{"formula": "cubic LiPdAl2", "sg": "Fm-3m, no. 225", "xc": "DFT-PBE", "mass density [g/cm^3]": 4.88, "energy of cohesion [eV atom⁻¹]": 3.68, "DOS(E_F) [per eV per atom]": 0.23}
{"formula": "monoclinic LiAg2BiNiO5", "sg": "C2/m, no. 12", "xc": "r2SCAN+U", "mass density [g/cm^3]": 7.05, "energy relative to the most stable decomposition products [meV per atom]": 5}
{"formula": "LiH2PO4·H2O", "sg": "P21", "xc": "r2SCAN+D4", "mass density [g/cm^3]": 2.08, "energy relative to the most stable decomposition products [meV per atom]": 14}
{"formula": "KCr2O4", "sg": "P21/m", "xc": "DFT-PBE", "mass density [g/cm^3]": 3.62, "energy relative to the most stable decomposition products [meV per atom]": 7, "energy of cohesion [eV atom⁻¹]": 5.04, "DOS(E_F) [per eV per atom]": 0.78}
{"formula": "C14 ZrCr2", "sg": "P6_3/mmc, no. 194", "measured": "ZrCr2 (phase not stated): density 6.8 g/cm³", "xc": "DFT-PBE", "mass density [g/cm^3]": 7.13, "energy relative to the most stable decomposition products [meV per atom]": 18, "energy of cohesion [eV atom⁻¹]": 4.83, "DOS(E_F) [per eV per atom]": 0.69}
{"formula": "ferroelectric sodium nitrite", "measured": "density 2.17 g/cm³ (293 K, from specific gravity)", "xc": "DFT (r2SCAN)", "mass density [g/cm^3]": 2.21, "energy relative to the most stable decomposition products [meV per atom]": 29, "energy of cohesion [eV atom⁻¹]": 3.82}
{"formula": "MnBr2", "sg": "P-1", "measured": "MnBr2 (P-3m1): density 4.385 g/cm³ (298 K, specific gravity 25/4 C)", "xc": "r2SCAN+U", "mass density [g/cm^3]": 4.13, "energy relative to the most stable decomposition products [meV per atom]": 48}
{"formula": "cubic ScIrTe", "sg": "F-43m, no. 216", "xc": "r2SCAN+rVV10", "mass density [g/cm^3]": 9.78, "energy relative to the most stable decomposition products [meV per atom]": 78, "energy of cohesion [eV atom⁻¹]": 5.78}
{"formula": "rhombohedral PaNI", "sg": "R-3m, no. 166", "xc": "vdW-DF-cx", "mass density [g/cm^3]": 8.62, "energy relative to the most stable decomposition products [meV per atom]": -145}
{"formula": "hexagonal ThCuGa", "sg": "P6_3/mmc, no. 194", "xc": "DFT (r2SCAN)", "mass density [g/cm^3]": 9.61, "energy of cohesion [eV atom⁻¹]": 4.68, "DOS(E_F) [per eV per atom]": 0.52}
{"formula": "monoclinic MgNiFe4O8", "sg": "C2/m, no. 12", "xc": "r2SCAN+U", "mass density [g/cm^3]": 4.93, "energy relative to the most stable decomposition products [meV per atom]": -1}
{"formula": "hexagonal Sr2NiIr3", "sg": "P6_3/mmc, no. 194", "xc": "DFT (r2SCAN)", "mass density [g/cm^3]": 12.04, "energy of cohesion [eV atom⁻¹]": 5.16, "DOS(E_F) [per eV per atom]": 0.579}
{"formula": "V3NiPt2", "sg": "P4/mmm", "xc": "DFT (r2SCAN)", "mass density [g/cm^3]": 12.36, "energy relative to the most stable decomposition products [meV per atom]": 83, "energy of cohesion [eV atom⁻¹]": 5.46, "DOS(E_F) [per eV per atom]": 0.87}
{"formula": "orthorhombic Ca2FeF6", "sg": "Immm, no. 71", "xc": "DFT (r2SCAN)", "mass density [g/cm^3]": 3.70, "energy of cohesion [eV atom⁻¹]": 5.13}
{"formula": "K3CuF5", "sg": "C2/c", "xc": "DFT (r2SCAN)", "mass density [g/cm^3]": 3.14, "energy relative to the most stable decomposition products [meV per atom]": 74, "energy of cohesion [eV atom⁻¹]": 3.77}
{"formula": "rhombohedral Ca3Y2Te6", "sg": "R-3m, no. 166", "xc": "DFT (r2SCAN)", "mass density [g/cm^3]": 4.71, "energy relative to the most stable decomposition products [meV per atom]": 34, "energy of cohesion [eV atom⁻¹]": 4.34}
{"formula": "Cs2AgPdCl5", "sg": "P4/mmm", "xc": "DFT (r2SCAN)", "mass density [g/cm^3]": 4.04, "energy relative to the most stable decomposition products [meV per atom]": -13, "energy of cohesion [eV atom⁻¹]": 3.09}
{"formula": "monoclinic Lu2TiO5", "sg": "P2_1/m, no. 11", "xc": "DFT-PBE", "mass density [g/cm^3]": 7.58, "energy relative to the most stable decomposition products [meV per atom]": 9, "energy of cohesion [eV atom⁻¹]": 7.03}
{"formula": "Be5Ge3Si2N10", "sg": "Cm", "xc": "DFT-PBE", "mass density [g/cm^3]": 4.21, "energy of cohesion [eV atom⁻¹]": 5.39}
{"formula": "tetragonal Ag2MnGaTe4", "sg": "I-4, no. 82", "xc": "DFT (r2SCAN)", "mass density [g/cm^3]": 5.74, "energy relative to the most stable decomposition products [meV per atom]": 31, "energy of cohesion [eV atom⁻¹]": 2.92, "DOS(E_F) [per eV per atom]": 0.39}
{"formula": "VO2F", "sg": "Cmcm", "xc": "r2SCAN+rVV10", "mass density [g/cm^3]": 3.65, "energy of cohesion [eV atom⁻¹]": 5.51}
{"formula": "monoclinic Ni11Be7P2", "sg": "C2/m, no. 12", "xc": "DFT (r2SCAN)", "mass density [g/cm^3]": 6.88, "energy relative to the most stable decomposition products [meV per atom]": 93, "energy of cohesion [eV atom⁻¹]": 4.62, "DOS(E_F) [per eV per atom]": 0.43}
{"formula": "tetragonal CsCaAs", "sg": "P4/nmm, no. 129", "xc": "r2SCAN+rVV10", "mass density [g/cm^3]": 3.78, "energy relative to the most stable decomposition products [meV per atom]": -107, "energy of cohesion [eV atom⁻¹]": 3.10}
{"formula": "monoclinic LiRhSi2O6", "sg": "C2/c, no. 15", "xc": "r2SCAN+rVV10", "mass density [g/cm^3]": 4.21, "energy relative to the most stable decomposition products [meV per atom]": 28, "energy of cohesion [eV atom⁻¹]": 5.83}
{"formula": "cubic MnIr3", "sg": "Pm-3m, no. 221", "xc": "DFT (r2SCAN)", "mass density [g/cm^3]": 18.83, "energy of cohesion [eV atom⁻¹]": 6.37, "DOS(E_F) [per eV per atom]": 0.95}
{"formula": "α-AgSbS2", "sg": "C2/c", "measured": "density 5.2 g/cm³ (miargyrite)", "xc": "r2SCAN+D4", "mass density [g/cm^3]": 5.20, "energy relative to the most stable decomposition products [meV per atom]": -7}
{"formula": "MoSi2-type Zr2Pd", "measured": "Zr2Pd (amorphous): density 7.97 g/cm³ (melt-spun metallic glass, nominal composition)", "xc": "DFT-PBE", "mass density [g/cm^3]": 7.91, "energy relative to the most stable decomposition products [meV per atom]": -46, "energy of cohesion [eV atom⁻¹]": 5.86, "DOS(E_F) [per eV per atom]": 0.70}
{"formula": "hexagonal AuZn", "sg": "P6_3/mmc, no. 194", "xc": "DFT-PBE", "mass density [g/cm^3]": 11.66, "energy relative to the most stable decomposition products [meV per atom]": 140, "energy of cohesion [eV atom⁻¹]": 2.16, "DOS(E_F) [per eV per atom]": 0.29}
{"formula": "monoclinic Na3Mn2O4", "sg": "C2, no. 5", "xc": "DFT (r2SCAN)", "mass density [g/cm^3]": 3.55, "energy of cohesion [eV atom⁻¹]": 4.10}
{"formula": "hexagonal Tm3Pd3AlGe2", "sg": "P-62m, no. 189", "xc": "DFT-PBE", "mass density [g/cm^3]": 9.71, "energy relative to the most stable decomposition products [meV per atom]": -14, "DOS(E_F) [per eV per atom]": 0.49}
{"formula": "monoclinic Si3(NH3)H3NBr6", "sg": "Cm, no. 8", "xc": "r2SCAN+D4", "mass density [g/cm^3]": 2.58, "energy relative to the most stable decomposition products [meV per atom]": 74}
{"formula": "orthorhombic Fe2MnSn", "sg": "Cmcm, no. 63", "xc": "DFT-PBE", "mass density [g/cm^3]": 8.40, "energy relative to the most stable decomposition products [meV per atom]": 80, "energy of cohesion [eV atom⁻¹]": 4.15, "DOS(E_F) [per eV per atom]": 0.58}